Computed values

When a t-HfO2 (112) slab in vacuum (P42/nmc, 8 cation layers) (indexing cell 3.6 Å × 3.6 Å × 5.2 Å, H2O uptake of 1 per 36 Å² per side) is calculated with LDA on r²SCAN+rVV10 geometries (remark: not checked against measurements; it may have no barrier to the lower form; sensitive to the arrangement of H; only metastable), the magnitude of the vacuum potential step across the slab is 0.00 eV.